| crystal | symmetry | system | theory | remark | common logarithm of the equilibrium pair formation constant at 100 °C (pairs over the product of unbound solutes, each normalised per host atom, at infinite dilution) | common logarithm of the equilibrium pair formation constant at 400 °C (pairs over the product of unbound solutes, each normalised per host atom, at infinite dilution) |
|---|---|---|---|---|---|---|
| copper | Fm-3m, No. 225 | pair of substitutional Mn and Cl atoms on the Cu sublattice, supercell, N_sites = 108 | RPBE on rescaled r2SCAN geometries | not checked against measurements; only an order of magnitude, with no vibrational entropy | 2.3 | 2.0 |